Calculated properties

Compound & Case & Method & Remark & Result \\
\hline
a-SiO$_{2}$ (4.1 OH/nm²) & etch step (*O)3SiCl + HF(g) → (*O)2SiClF + *OH (HF breaking the Si-O back bond), Si site with initial Si-O bond lengths of 1.61, 1.63 and 1.64 Å and Si-Cl of 2.01 Å, cleavage of the 1.64 Å bond, 1.45 nm² surface cell & r2SCAN+rVV10 & one patch of a glass that a learned potential made; one site of one small amorphous model; the surface is metastable, as it has a lower form; charges from the smooth valence density & Bader effective charge of the reacting O atom at the reaction's saddle point -1.56 e; Bader effective charge of the reacting Si atom at the reaction's saddle point 3.17 e; Bader effective charge of the reacting F atom at the reaction's saddle point -0.79 e; Bader effective charge of the reacting H atom at the reaction's saddle point 0.70 e \\
amorphous Al2O3 with 7.2 OH per nm² & reaction C2H5O* + H2 → EtOH + H* at a full inhibitor layer of ethanol (bound by EtOH + OH* → C2H5O* + H2O; 5.4 per nm²), 1.11 nm² cell & r2SCAN+rVV10 & one patch of a glass that a learned potential made; the reference surface relaxed to a lower form; the slab has a lower form & atoms-in-molecules (AIM) charge of the reacting O atom at the transition state -1.31 e \\
a-HfO$_{2}$ (6.7 OH/nm²) & reaction O-H* + HfCp(NMe2)3 → O-Hf(C5H5)(NMe2)2* + HNMe2 (HfCp(NMe2)3 = (cyclopentadienyl)tris(dimethylamido)hafnium) at a full inhibitor layer of aniline (bound by aniline + OH* → C6H6N* + H2O; 4.2 per nm²), less one molecule per cell,, surface cell area 1.19 nm² & r2SCAN+rVV10 & a surface atom is drawn up, over an unknown barrier; an unconfirmed saddle; one patch of a glass that a learned potential made & atoms-in-molecules (AIM) charge of the reacting O atom at the transition state -1.25 e; atoms-in-molecules (AIM) charge of the reacting H atom at the transition state 0.49 e; atoms-in-molecules (AIM) charge of the reacting Hf atom at the transition state 2.36 e; atoms-in-molecules (AIM) charge of the reacting N atom at the transition state -1.22 e \\